1. intermetallic Fe2Rh5Cu [No. 139]: DFT-PBEsol cell volume per atom 13 Å^3/atom
2. CoC4N2H4Br2 [No. 65]: PBEsol+SOC magnetic moment 0.2 μB/atom